Relaxed structures from a DFT study of a Si dangling bond (backed by two Si and one Ge, a model of the Pb1 centre) near the interface of SiO2 on Si0.5Ge0.5(001) strained to Si

They can include metastable forms and reference structures, such as a clean host or a free molecule. Learned potentials proposed many of the starting structures, and made any amorphous part.

A reaction's end (Ge44H7O69Si89, charge -1), relaxed in r2SCAN:
209
Lattice="10.8886 0 0 0 10.8886 0 0.5626 0.159 30.5215" pbc="T T T"
O 2.869 8.155 0.132
O 8.381 2.664 0.251
Si 4.408 4.145 0.625
Si 1.698 7.08 0.59
Si 3.941 9.316 0.626
Si 1.323 1.236 0.705
Si 9.146 9.102 0.746
Si 7.286 1.538 0.764
Si 9.449 3.778 0.843
Si 7.508 7.347 0.76
Si 2.808 5.389 1.867
Ge 5.626 8.225 1.943
Ge 5.724 2.797 2.049
Si 8.317 5.493 1.998
Ge 0.145 8.227 1.965
Si 2.814 10.873 2.003
Si 8.284 10.818 2.119
Ge 0.108 2.625 2.177
Ge 4.21 6.76 3.309
Ge 4.221 1.385 3.361
Si 1.539 4.078 3.395
Ge 9.717 6.789 3.432
Si 1.495 9.55 3.434
Si 7.024 4.157 3.476
Si 6.884 9.55 3.487
Ge 9.623 1.26 3.565
Si 2.881 8.172 4.747
Si 2.892 2.762 4.794
Ge 5.561 5.431 4.838
Si 8.31 8.189 4.801
Si 8.324 2.762 4.861
Ge 0.179 5.393 4.854
Ge 0.151 10.805 4.936
Ge 5.537 10.896 4.874
Ge 1.554 1.382 6.233
Si 4.199 4.08 6.244
Ge 1.574 6.814 6.221
Ge 6.979 6.823 6.231
Si 4.16 9.508 6.224
Ge 6.967 1.393 6.255
Si 9.669 4.066 6.262
Si 9.617 9.481 6.281
Si 8.307 5.407 7.628
Ge 5.581 8.213 7.643
Si 2.847 10.852 7.636
Ge 0.162 2.743 7.673
Ge 5.589 2.771 7.668
Si 2.875 5.421 7.651
Ge 0.153 8.165 7.652
Si 8.295 10.865 7.653
Ge 4.187 1.355 9.029
Ge 9.654 6.763 9.046
Ge 9.638 1.35 9.076
Si 1.549 4.083 9.063
Si 6.992 4.095 9.07
Ge 4.211 6.806 9.071
Si 1.516 9.528 9.055
Si 6.955 9.549 9.064
Si 8.305 8.171 10.408
Si 2.889 2.746 10.453
Si 8.31 2.755 10.488
Ge 5.613 5.419 10.484
Ge 11.037 5.38 10.472
Si 2.859 8.208 10.462
Ge 11.031 10.844 10.485
Ge 5.563 10.893 10.464
Si 9.601 9.487 11.828
Ge 1.565 1.36 11.865
Ge 6.92 1.407 11.899
Si 4.223 4.074 11.872
Si 9.667 4.063 11.908
Ge 1.542 6.785 11.86
Ge 7.019 6.813 11.886
Si 4.176 9.57 11.868
Ge 10.958 8.122 13.222
Ge 5.592 8.243 13.213
Si 8.235 10.812 13.198
Ge 11.074 2.72 13.286
Si 2.914 5.415 13.264
Si 8.35 5.418 13.314
Si 2.872 10.891 13.331
Ge 5.554 2.8 13.386
Ge 9.622 1.241 14.543
Ge 4.271 6.851 14.639
Si 1.465 9.449 14.562
Si 1.617 4.061 14.658
Si 6.921 9.538 14.686
Ge 4.167 1.398 14.843
Si 7.018 4.14 14.755
Ge 9.668 6.776 14.784
Si 10.966 10.724 15.89
Si 8.399 2.676 15.966
Si 2.811 8.179 15.968
Ge 11.15 5.35 16.084
Ge 5.824 5.704 16.125
Si 8.274 8.227 16.086
Si 3.009 2.989 16.244
Ge 5.623 10.888 16.183
O 1.117 0.881 16.591
Si 7.327 1.18 17.406
Si 9.821 3.87 17.369
Si 4.235 4.599 17.366
H 8.73 5.047 17.394
Si 1.834 6.578 17.37
Si 3.985 9.606 17.367
Si 9.441 9.755 17.372
Si 0.685 2.102 17.624
O 2.228 2.708 17.7
Ge 6.976 7.15 17.782
O 3.083 5.651 17.905
O 8.407 10.928 17.911
H 3.073 10.56 18.059
O 6.796 2.006 18.716
O 5.022 3.994 18.66
O 1.118 7.218 18.69
O 9.983 8.953 18.704
H 9.821 3.765 18.867
Si 5.363 8.546 18.879
O 11.149 1.279 18.99
Si 6.317 3.388 19.408
Si 10.652 7.665 19.44
O 7.537 4.442 19.544
O 9.634 6.402 19.517
Si 8.05 5.992 19.64
O 5.937 9.845 19.745
O 4.78 7.517 20.036
Si 10.885 1.274 20.566
O 5.816 3.047 20.893
O 11.085 8.153 20.926
O 9.3 1.198 20.973
O 0.629 2.623 21.17
O 7.769 6.352 21.236
Si 5.637 10.391 21.242
O 0.678 10.813 21.192
O 4.612 0.747 21.339
O 3.227 2.943 21.541
Si 4.587 7.646 21.638
Si 4.683 2.31 21.757
Si 10.939 9.471 21.846
O 1.585 4.977 21.885
O 7.026 10.905 21.868
O 3.054 7.266 21.989
Si 8.59 0.262 22.095
Si 1.746 3.353 22.057
O 4.965 9.165 22.076
O 9.353 9.722 22.105
O 5.527 6.635 22.473
Si 7.038 6.097 22.654
Si 2.322 6.081 22.804
O 7.011 4.533 23.116
O 5.189 2.525 23.289
O 0.783 9.21 23.262
O 8.755 0.96 23.543
O 1.466 2.865 23.574
O 3.45 5.246 23.616
O 1.328 6.72 23.903
O 7.716 6.944 23.868
Si 6.212 3.5 24.084
H 1.962 3.258 24.299
Si 0.665 8.097 24.421
O 10.021 7.787 24.751
O 7.212 2.561 24.943
Si 8.105 1.212 24.988
O 5.361 4.387 25.146
Si 3.932 5.125 25.139
Si 8.595 7.222 25.192
O 7.207 10.804 25.424
O 2.777 4.204 25.824
O 4.047 6.582 25.818
O 1.378 8.637 25.754
O 9.333 1.449 26.017
O 8.769 5.822 26.012
O 7.95 8.352 26.172
O 5.438 8.846 26.209
Si 6.891 9.556 26.415
H 2.832 10.617 26.366
O 0.786 2.678 26.666
Si 4.547 7.672 26.906
Si 2.147 9.445 26.92
Si 10.175 2.238 27.139
Si 2.062 3.56 27.118
O 9.388 3.62 27.489
Si 9 5.2 27.488
O 3.251 8.408 27.546
O 3.15 2.615 27.847
O 5.314 4.164 27.911
O 6.934 10.17 27.923
O 5.418 6.848 28.011
O 1.087 9.95 28.039
O 1.649 4.77 28.096
O 5.417 1.46 28.246
O 10.212 6.04 28.197
O 7.624 5.374 28.316
O 10.359 1.189 28.37
Si 4.604 2.829 28.517
Si 6.04 5.463 28.585
Si 6.182 0.233 28.995
Si 0.605 5.533 29.06
Si 11.03 10.767 29.067
O 9.921 9.753 29.689
O 1.424 6.726 29.782
O 5.111 10.22 29.816
H 7.769 7.276 29.85
O 7.267 0.914 29.974
O 4.461 3.132 30.103
O 10.925 4.47 30.125
H 2.465 2.302 30.238
O 5.771 5.392 30.19
O 0.98 0.333 30.367

A reaction's end (Ge44H7O69Si89, charge -1), relaxed in r2SCAN:
209
Lattice="10.8886 0 0 0 10.8886 0 0.5626 0.159 30.5215" pbc="T T T"
O 2.875 8.163 0.129
O 8.391 2.672 0.248
Si 4.41 4.148 0.645
Si 1.705 7.09 0.599
Si 3.945 9.321 0.637
Si 1.336 1.246 0.716
Si 7.297 1.548 0.773
Si 7.514 7.355 0.77
Si 9.15 9.105 0.756
Si 9.456 3.784 0.853
Si 2.811 5.397 1.875
Ge 5.631 8.234 1.95
Si 8.326 5.5 2.002
Ge 0.151 8.236 1.973
Si 2.825 10.88 2.01
Ge 5.734 2.803 2.059
Si 8.29 10.823 2.122
Ge 0.118 2.634 2.182
Ge 4.217 6.768 3.314
Ge 4.231 1.391 3.37
Si 1.548 4.085 3.401
Ge 9.726 6.794 3.439
Si 1.505 9.556 3.439
Si 7.038 4.167 3.478
Si 6.893 9.557 3.49
Ge 9.631 1.266 3.565
Si 2.888 8.178 4.747
Si 2.902 2.77 4.794
Ge 5.571 5.437 4.838
Si 8.318 8.199 4.795
Si 8.337 2.774 4.851
Ge 0.185 5.394 4.861
Ge 0.157 10.81 4.936
Ge 5.547 10.899 4.882
Ge 1.563 1.387 6.233
Si 4.207 4.088 6.244
Ge 1.587 6.818 6.224
Ge 6.991 6.833 6.23
Si 4.163 9.51 6.226
Ge 6.986 1.406 6.251
Si 9.674 4.065 6.267
Si 9.62 9.486 6.278
Si 8.308 5.405 7.618
Ge 0.158 8.173 7.643
Ge 5.586 8.22 7.637
Si 2.847 10.848 7.63
Si 8.303 10.87 7.641
Ge 0.169 2.745 7.674
Ge 5.599 2.779 7.658
Si 2.885 5.421 7.651
Ge 4.193 1.358 9.005
Ge 9.655 6.765 9.027
Si 6.964 9.562 9.044
Ge 9.642 1.351 9.073
Si 1.562 4.083 9.059
Si 6.997 4.102 9.062
Ge 4.214 6.814 9.069
Si 1.518 9.53 9.053
Si 2.909 2.746 10.427
Si 2.856 8.212 10.45
Si 8.314 8.191 10.361
Ge 5.553 10.887 10.442
Si 8.314 2.764 10.462
Ge 5.621 5.424 10.477
Ge 11.033 5.37 10.453
Ge 11.036 10.841 10.485
Ge 1.601 1.357 11.847
Ge 1.55 6.769 11.844
Si 9.596 9.472 11.811
Ge 6.923 1.407 11.867
Si 4.232 4.064 11.857
Si 9.663 4.057 11.891
Ge 7.032 6.857 11.852
Si 4.157 9.579 11.852
Ge 11.076 2.721 13.247
Si 2.911 5.386 13.241
Si 8.351 5.434 13.247
Ge 10.965 8.123 13.198
Ge 5.574 8.255 13.185
Si 8.197 10.767 13.15
Si 2.871 10.868 13.324
Ge 5.557 2.789 13.365
Ge 9.632 1.168 14.441
Si 1.587 4.067 14.646
Ge 4.253 6.848 14.607
Si 1.458 9.437 14.56
Si 6.991 4.222 14.672
Ge 9.64 6.784 14.746
Si 6.91 9.522 14.678
Ge 4.161 1.402 14.827
Si 8.647 2.929 15.601
Si 2.786 8.143 15.946
Si 10.913 10.681 15.858
Ge 11.147 5.414 16.078
Ge 5.798 5.72 16.109
Si 8.264 8.227 16.074
Si 3.013 2.997 16.206
Ge 5.531 10.801 16.174
O 1.043 0.874 16.562
H 7.637 1.964 16.552
Si 10.113 3.641 17.224
Si 4.229 4.595 17.342
Si 1.84 6.574 17.395
Si 3.923 9.537 17.385
Si 9.433 9.721 17.373
Si 7.132 0.94 17.605
Si 0.797 1.997 17.697
O 2.301 2.624 17.701
Ge 6.951 7.161 17.771
O 3.074 5.624 17.928
O 8.399 10.885 17.974
H 3.025 10.489 18.099
H 9.541 3.953 18.544
O 5.022 3.93 18.611
O 1.124 7.192 18.729
O 9.99 8.928 18.707
O 6.802 1.96 18.821
Si 5.343 8.524 18.888
O 11.211 1.218 19.04
Si 6.31 3.396 19.408
O 7.544 4.453 19.452
O 9.606 6.38 19.487
Si 10.644 7.64 19.45
Si 8.014 6.013 19.655
O 5.924 9.85 19.721
O 4.795 7.506 20.068
Si 10.925 1.234 20.621
O 5.817 3.146 20.913
O 11.049 8.118 20.947
O 9.335 1.171 20.99
O 0.662 2.601 21.187
O 7.745 6.325 21.247
Si 5.643 10.407 21.224
O 0.705 10.77 21.238
O 4.661 0.796 21.295
O 3.244 2.952 21.564
Si 4.585 7.664 21.667
Si 4.712 2.346 21.767
O 7.048 10.886 21.837
O 1.593 4.971 21.911
Si 10.943 9.43 21.884
O 3.056 7.267 22.013
Si 8.603 0.249 22.115
Si 1.764 3.35 22.089
O 4.941 9.202 22.06
O 9.363 9.709 22.148
O 5.539 6.683 22.518
Si 7.038 6.11 22.693
Si 2.339 6.072 22.833
O 7.01 4.548 23.15
O 5.226 2.519 23.297
O 0.802 9.164 23.284
O 8.743 0.971 23.546
O 1.479 2.85 23.596
O 3.481 5.238 23.623
O 1.351 6.693 23.944
O 7.748 6.96 23.877
Si 6.225 3.501 24.118
H 1.94 3.255 24.339
Si 0.688 8.07 24.464
O 10.044 7.762 24.787
Si 8.116 1.211 25.009
O 7.229 2.566 24.969
O 5.36 4.373 25.173
Si 3.936 5.122 25.16
Si 8.608 7.219 25.223
O 7.218 10.802 25.429
O 2.768 4.209 25.824
O 4.057 6.583 25.826
O 1.403 8.629 25.781
O 9.357 1.443 26.017
O 8.753 5.813 26.028
O 7.969 8.362 26.185
O 5.454 8.839 26.208
Si 6.901 9.558 26.432
H 2.855 10.61 26.378
O 0.795 2.682 26.673
Si 4.567 7.668 26.919
Si 2.171 9.445 26.948
Si 2.069 3.564 27.134
Si 10.188 2.234 27.152
O 9.391 3.612 27.489
Si 9.006 5.192 27.506
O 3.276 8.406 27.564
O 3.164 2.621 27.847
O 5.325 4.167 27.92
O 6.939 10.178 27.931
O 5.446 6.845 28.01
O 1.661 4.779 28.104
O 1.109 9.956 28.056
O 5.424 1.463 28.249
O 10.227 6.037 28.187
O 7.638 5.361 28.341
O 10.372 1.183 28.374
Si 4.614 2.833 28.531
Si 6.053 5.46 28.606
Si 6.188 0.241 29.01
Si 0.614 5.541 29.071
Si 11.043 10.766 29.086
O 9.933 9.75 29.693
O 1.431 6.737 29.784
O 5.117 10.225 29.821
H 7.773 7.285 29.86
O 7.275 0.928 29.976
O 4.468 3.136 30.112
O 10.927 4.475 30.124
H 2.466 2.304 30.234
O 5.772 5.397 30.204
O 0.986 0.341 30.382

A reaction's end (Ge44H7O69Si89, charge -1), relaxed in r2SCAN:
209
Lattice="10.8886 0 0 0 10.8886 0 0.5626 0.159 30.5215" pbc="T T T"
O 2.869 8.157 0.132
O 8.382 2.666 0.252
Si 4.402 4.145 0.631
Si 1.698 7.082 0.591
Si 3.941 9.318 0.627
Si 1.322 1.238 0.706
Si 9.146 9.102 0.746
Si 7.286 1.54 0.764
Si 9.45 3.78 0.845
Si 7.508 7.347 0.76
Si 2.805 5.392 1.869
Ge 5.626 8.227 1.943
Si 8.317 5.494 1.999
Ge 0.145 8.229 1.966
Si 2.815 10.875 2.003
Ge 5.724 2.798 2.05
Si 8.284 10.819 2.116
Ge 0.11 2.629 2.177
Ge 4.211 6.762 3.309
Ge 4.222 1.386 3.363
Si 1.539 4.08 3.397
Ge 9.719 6.79 3.433
Si 1.496 9.552 3.434
Si 7.026 4.158 3.477
Si 6.885 9.551 3.486
Ge 9.624 1.261 3.562
Si 2.883 8.174 4.746
Si 2.893 2.764 4.794
Ge 5.563 5.433 4.837
Si 8.312 8.191 4.799
Si 8.328 2.762 4.859
Ge 0.181 5.394 4.855
Ge 0.152 10.809 4.934
Ge 5.54 10.897 4.874
Ge 1.554 1.385 6.233
Si 4.201 4.083 6.243
Ge 1.578 6.816 6.22
Ge 6.982 6.824 6.229
Si 4.163 9.508 6.223
Ge 6.971 1.394 6.253
Si 9.674 4.063 6.261
Si 9.619 9.484 6.279
Si 8.313 5.405 7.62
Ge 0.157 8.168 7.649
Ge 5.585 8.213 7.643
Si 2.847 10.853 7.631
Ge 0.167 2.746 7.68
Ge 5.592 2.772 7.664
Si 2.879 5.424 7.651
Si 8.299 10.867 7.652
Ge 4.187 1.355 9.021
Ge 9.66 6.761 9.036
Ge 9.641 1.348 9.079
Si 1.558 4.088 9.069
Si 6.998 4.095 9.061
Ge 4.215 6.807 9.072
Si 1.52 9.53 9.054
Si 6.96 9.549 9.062
Si 8.314 8.167 10.4
Si 2.902 2.748 10.455
Si 8.31 2.758 10.485
Ge 5.623 5.418 10.478
Ge 11.043 5.39 10.472
Si 2.863 8.212 10.462
Ge 11.037 10.844 10.488
Ge 5.56 10.893 10.456
Si 9.608 9.475 11.823
Ge 1.57 1.368 11.863
Ge 6.911 1.407 11.888
Si 4.244 4.074 11.875
Si 9.671 4.069 11.897
Ge 1.55 6.794 11.866
Ge 7.024 6.816 11.88
Si 4.18 9.573 11.87
Ge 10.971 8.132 13.242
Ge 5.597 8.241 13.212
Si 8.225 10.8 13.164
Ge 11.073 2.726 13.277
Si 2.923 5.408 13.252
Si 8.357 5.423 13.307
Si 2.88 10.902 13.332
Ge 5.575 2.804 13.404
Ge 9.582 1.254 14.495
Ge 4.283 6.837 14.631
Si 1.477 9.472 14.582
Si 1.594 4.091 14.65
Si 6.931 9.539 14.676
Si 7.069 4.125 14.773
Ge 9.68 6.764 14.79
Ge 4.167 1.408 14.852
Si 10.94 10.77 15.866
Si 8.5 2.719 16.017
Si 2.814 8.16 15.965
Ge 11.102 5.304 16.131
Ge 5.833 5.686 16.128
Si 8.291 8.235 16.086
Si 2.978 3.007 16.244
Ge 5.646 10.903 16.176
O 0.997 1.022 16.551
Si 4.003 9.6 17.343
Si 7.359 1.208 17.394
Si 4.23 4.596 17.37
Si 1.816 6.563 17.37
Si 9.456 9.772 17.372
Si 9.912 3.792 17.541
Si 0.66 2.143 17.706
O 2.193 2.752 17.709
Ge 6.972 7.166 17.778
O 3.085 5.658 17.905
O 8.416 10.936 17.913
H 3.078 10.556 18.02
O 6.806 2.017 18.708
O 5.013 3.987 18.667
O 1.123 7.22 18.698
O 10.011 8.98 18.706
Si 5.361 8.55 18.879
O 11.201 1.208 19.012
Si 6.326 3.399 19.397
Si 10.665 7.687 19.444
O 7.535 4.474 19.507
O 9.622 6.444 19.523
Si 8.05 6.013 19.661
O 5.951 9.841 19.741
O 4.769 7.526 20.036
Si 10.914 1.255 20.588
O 5.853 3.06 20.894
O 11.099 8.162 20.935
O 9.326 1.187 20.981
O 0.657 2.62 21.156
Si 5.651 10.396 21.234
O 0.705 10.811 21.246
O 4.635 0.76 21.315
O 7.761 6.356 21.251
O 3.256 2.959 21.504
Si 4.58 7.662 21.638
Si 4.707 2.321 21.741
O 1.606 4.973 21.886
Si 10.954 9.464 21.876
O 7.042 10.899 21.862
Si 1.778 3.349 22.042
O 3.05 7.278 21.998
Si 8.604 0.258 22.101
O 4.962 9.181 22.07
O 9.367 9.718 22.127
O 5.519 6.651 22.472
Si 7.024 6.106 22.669
Si 2.337 6.079 22.809
O 6.985 4.542 23.125
H 10.115 4.959 23.124
O 5.191 2.521 23.282
H 9.616 4.454 23.34
O 0.791 9.189 23.291
O 8.76 0.966 23.544
O 1.523 2.834 23.554
O 3.471 5.249 23.616
O 1.337 6.697 23.914
O 7.69 6.952 23.887
Si 6.202 3.496 24.091
H 1.992 3.245 24.287
Si 0.664 8.067 24.44
O 10.017 7.748 24.744
O 7.214 2.563 24.94
Si 8.106 1.213 24.989
Si 3.931 5.124 25.146
O 5.35 4.367 25.164
Si 8.586 7.214 25.203
O 7.207 10.805 25.421
O 2.763 4.212 25.818
O 4.053 6.58 25.825
O 1.358 8.595 25.788
O 9.332 1.45 26.02
O 8.741 5.817 26.028
O 7.965 8.363 26.178
O 5.447 8.841 26.207
H 2.814 10.593 26.336
Si 6.896 9.558 26.416
O 0.782 2.681 26.666
Si 4.556 7.671 26.91
Si 2.144 9.43 26.925
Si 10.174 2.237 27.144
Si 2.057 3.564 27.117
O 9.385 3.617 27.497
Si 8.993 5.196 27.5
O 3.262 8.409 27.551
O 3.15 2.621 27.842
O 5.314 4.168 27.918
O 6.933 10.177 27.922
O 5.429 6.85 28.014
O 1.099 9.952 28.049
O 1.647 4.774 28.096
O 5.413 1.463 28.248
O 10.21 6.04 28.196
O 7.626 5.365 28.342
O 10.362 1.186 28.371
Si 4.6 2.833 28.52
Si 6.04 5.464 28.597
Si 6.18 0.238 28.996
Si 0.604 5.537 29.061
Si 11.032 10.765 29.072
O 9.922 9.749 29.687
O 1.424 6.73 29.781
O 5.112 10.222 29.816
H 7.769 7.279 29.851
O 7.266 0.919 29.972
O 4.454 3.134 30.106
O 10.925 4.474 30.125
H 2.457 2.299 30.231
O 5.762 5.397 30.2
O 0.972 0.333 30.377

A reaction's end (Ge44H7O69Si89, charge -1), relaxed in HSE06:
209
Lattice="10.8886 0 0 0 10.8886 0 0.5626 0.159 30.5215" pbc="T T T"
O 2.879 8.149 0.15
O 8.384 2.665 0.275
Si 4.409 4.155 0.635
Si 1.708 7.076 0.602
Si 3.947 9.311 0.643
Si 1.327 1.227 0.712
Si 7.289 1.538 0.777
Si 7.521 7.344 0.783
Si 9.155 9.103 0.756
Si 9.451 3.778 0.863
Si 2.82 5.396 1.883
Si 8.322 5.489 2.02
Ge 0.15 8.223 1.973
Ge 5.636 8.222 1.956
Si 2.809 10.859 2.013
Ge 5.721 2.793 2.054
Si 8.289 10.815 2.124
Ge 0.125 2.628 2.183
Ge 4.222 6.76 3.321
Ge 4.221 1.377 3.365
Si 1.554 4.079 3.404
Ge 9.727 6.785 3.444
Si 1.501 9.539 3.444
Si 7.026 4.151 3.483
Si 6.895 9.547 3.495
Ge 9.635 1.257 3.564
Si 2.901 2.759 4.799
Ge 5.569 5.426 4.845
Si 2.89 8.168 4.752
Si 8.319 8.187 4.804
Si 8.332 2.756 4.857
Ge 0.192 5.39 4.862
Ge 0.158 10.8 4.939
Ge 5.543 10.893 4.877
Ge 1.563 1.375 6.234
Si 4.207 4.075 6.247
Ge 1.589 6.812 6.227
Ge 6.99 6.816 6.233
Si 4.168 9.501 6.225
Ge 6.979 1.387 6.255
Si 9.677 4.056 6.258
Si 9.625 9.476 6.283
Si 8.319 5.395 7.622
Ge 5.589 8.204 7.641
Si 2.854 10.842 7.632
Ge 0.17 2.736 7.671
Ge 5.601 2.766 7.666
Si 2.891 5.418 7.651
Ge 0.165 8.163 7.652
Si 8.306 10.857 7.651
Ge 4.197 1.344 9.018
Si 1.562 4.081 9.05
Ge 9.666 6.751 9.035
Ge 9.651 1.338 9.076
Si 7.007 4.086 9.067
Ge 4.227 6.798 9.078
Si 1.529 9.522 9.057
Si 6.967 9.538 9.055
Si 2.898 2.742 10.43
Si 8.312 8.152 10.392
Ge 5.573 10.88 10.449
Si 8.322 2.745 10.482
Ge 5.637 5.408 10.489
Ge 11.057 5.38 10.46
Si 2.872 8.203 10.461
Ge 11.044 10.838 10.49
Si 9.609 9.458 11.809
Ge 1.587 1.366 11.854
Ge 6.93 1.39 11.885
Si 4.232 4.053 11.855
Si 9.685 4.059 11.886
Ge 1.555 6.778 11.86
Ge 7.036 6.811 11.895
Si 4.195 9.563 11.86
Si 2.955 5.414 13.243
Ge 10.993 8.145 13.223
Ge 5.583 8.219 13.221
Si 8.231 10.77 13.166
Ge 11.089 2.728 13.272
Si 8.388 5.408 13.304
Si 2.885 10.884 13.307
Ge 5.56 2.777 13.372
Ge 9.629 1.208 14.481
Si 1.634 4.085 14.637
Si 1.556 9.418 14.562
Si 7.024 4.136 14.719
Ge 4.21 6.891 14.662
Si 6.922 9.521 14.681
Ge 4.199 1.351 14.837
Ge 9.701 6.779 14.781
Si 10.98 10.678 15.826
Si 8.329 2.585 15.907
Si 2.568 7.941 16.041
Ge 0.31 5.38 16.101
Ge 5.818 5.716 16.079
Si 8.274 8.2 16.081
Si 3.039 2.979 16.191
Ge 5.582 10.795 16.227
O 1.081 0.844 16.591
Si 10.033 3.562 17.113
Si 4.293 4.554 17.339
Si 3.862 9.435 17.269
Si 9.478 9.709 17.332
Si 7.324 1.1 17.406
Si 0.776 2.005 17.674
O 2.266 2.669 17.655
Ge 6.933 7.161 17.772
O 8.454 10.887 17.872
O 3.199 5.592 17.993
H 3.036 10.437 18.005
Si 1.577 5.794 18.077
H 9.59 3.99 18.454
O 5.119 3.864 18.56
O 6.919 1.953 18.747
O 10.048 8.942 18.672
O 1.145 7.17 18.846
Si 5.279 8.531 18.847
H 1.11 4.713 18.982
O 11.229 1.268 19.051
Si 6.4 3.346 19.372
O 7.592 4.449 19.456
O 9.595 6.428 19.505
Si 10.647 7.676 19.483
Si 8.019 6.015 19.654
O 5.848 9.857 19.676
O 4.786 7.511 20.055
Si 10.93 1.28 20.624
O 5.875 3.081 20.868
O 9.341 1.228 20.992
O 11.003 8.181 20.981
O 0.679 2.632 21.203
O 7.738 6.321 21.246
Si 5.62 10.419 21.174
O 4.627 0.798 21.294
O 0.695 10.817 21.253
O 3.28 3.011 21.514
Si 4.591 7.685 21.648
Si 4.727 2.353 21.724
O 7.038 10.911 21.75
O 1.603 4.994 21.923
Si 10.918 9.494 21.905
O 3.064 7.294 22.01
O 4.954 9.216 22.045
Si 8.572 0.303 22.083
Si 1.803 3.375 22.071
O 9.345 9.777 22.17
O 5.542 6.709 22.512
Si 7.033 6.124 22.686
Si 2.337 6.111 22.828
O 6.988 4.57 23.163
O 5.22 2.541 23.261
O 0.771 9.225 23.309
O 8.658 1.023 23.521
O 1.562 2.85 23.578
O 3.466 5.286 23.639
O 1.338 6.741 23.921
O 7.757 6.965 23.872
Si 6.196 3.515 24.108
H 2.006 3.276 24.314
Si 0.677 8.108 24.461
O 10.043 7.785 24.808
Si 8.076 1.238 24.996
O 7.18 2.584 24.986
O 5.322 4.368 25.171
Si 3.916 5.141 25.166
Si 8.606 7.237 25.216
O 7.201 10.823 25.442
O 2.741 4.233 25.827
O 1.403 8.645 25.782
O 4.053 6.586 25.855
O 9.335 1.471 25.986
O 8.756 5.838 26.036
O 7.955 8.378 26.174
O 5.446 8.846 26.225
Si 6.89 9.571 26.429
H 2.85 10.629 26.393
O 0.787 2.675 26.675
Si 4.56 7.677 26.933
Si 2.166 9.456 26.948
Si 10.171 2.237 27.128
Si 2.055 3.564 27.124
O 9.391 3.621 27.481
Si 9.004 5.2 27.5
O 3.27 8.42 27.572
O 3.165 2.633 27.833
O 5.336 4.168 27.928
O 6.923 10.185 27.934
O 5.435 6.85 28.028
O 1.642 4.756 28.117
O 1.1 9.957 28.059
O 10.222 6.033 28.202
O 10.342 1.17 28.343
O 5.408 1.468 28.279
O 7.638 5.373 28.339
Si 4.605 2.845 28.528
Si 6.054 5.466 28.604
Si 6.179 0.242 29.016
Si 0.606 5.53 29.077
Si 11.022 10.769 29.069
O 9.927 9.748 29.697
O 1.437 6.712 29.797
O 5.12 10.224 29.84
H 7.791 7.262 29.875
O 7.269 0.92 29.986
O 4.436 3.165 30.105
O 10.914 4.483 30.144
H 2.504 2.268 30.247
O 5.782 5.396 30.205
O 0.952 0.361 30.369
